Calculated properties

the product complex of the gas-phase ligand exchange PtHF5 + AlH3 → PtH2F4 + AlH2F, triplet
functional: ωB97X-D3(BJ)
d(Pt–F) for the bond broken by the reaction: 3.42 angstrom
Mayer bond order of the Pt–F bond broken in the reaction: 0.00
d(Al–H) for the bond broken by the reaction: 2.44 angstrom
Mayer bond order of the Al–H bond broken in the reaction: 0.00
Pt-H internuclear distance for the bond formed in going from reactants to products: 2.63 angstrom
Mayer bond order of the new Pt–H bond made by the reaction: 0.00